Calculated properties

With HSE12s, we obtain for YScIn6 (P4/mmm) an average DOS within approximately ±0.2 eV of the Fermi level of 0.395 states/eV per atom.
With HSE06+D3(BJ), we obtain for C2N2Se (Cmce) (at 8 GPa) a calculated minimum direct band gap of 3.906 eV.
Calculations on InGa5B2P8 (R3m) (+1.6% uniaxial strain along [0001]) with GGA-PBEsol yield a ΔE vs. the undeformed cell of 2.675 meV atom⁻¹ and a tension-positive uniaxial stress of 3.058 GPa.
With GGA-PBEsol, we obtain for CaPdCu (Imma) an average DOS within approximately ±0.2 eV of the Fermi level of 0.299 states/eV per atom, a shear modulus (VRH average) of 40.45 GPa, a Hill-averaged Young's modulus of 106.1 GPa, an isotropic Poisson ratio (VRH) of 0.312, a longitudinal sound velocity vl (polycrystalline) of 4.686 km s⁻¹ and an aggregate shear-wave velocity VS of 2.450 km s⁻¹.
Calculations on Y4Si5Ge (C2/m) (-0.5% [001] uniaxial strain) with GGA-PBEsol yield an average DOS within approximately ±0.2 eV of the Fermi level of 0.263 states/eV per atom, a ΔE vs. the undeformed cell of 0.221 meV atom⁻¹ and a tension-positive uniaxial stress of -0.717 GPa.
Calculations on ScZrTaO6 (P-31c) with r²SCAN yield an elastic Debye temperature θD of 551.2 K.
With r2SCAN+D4, we obtain for C4H9PO4S (Pc) an electron effective mass of 2.97 m0.
With evGW@r2SCAN, we obtain for CClN (Pmmn) a calculated minimum direct band gap of 10.81 eV.
Calculations on Pd2GeSi (Pmc2_1) (using the Ni2GeSi cell parameters) with r²SCAN yield a mean nearest-neighbour (NN) spacing of 2.345 Å and a mean distance d_avg of the 10 nearest atoms from the Pd site of 2.519 Å.
Calculations on Na4SeO5 (I4) with MACE-MPA-0 (machine-learned potential) yield a shear modulus (VRH average) of 21.86 GPa, a Hill-averaged Young's modulus of 54.56 GPa, an elastic stiffness coefficient c11 of 50.21 GPa, an elastic stiffness coefficient c12 of 27.52 GPa, an elastic stiffness coefficient c13 of 29.95 GPa and an elastic stiffness coefficient c33 of 49.70 GPa.
With rVV10, we obtain for FeRh4ZnIn2 (P4/mmm) a ΔEf of -0.29 eV per atom.
Calculations on Ti7Ni6 (R-3m) (under biaxial strain of +0.75% in the (0001) plane) with HSE06 yield a calculated energy gap of 0.00 eV.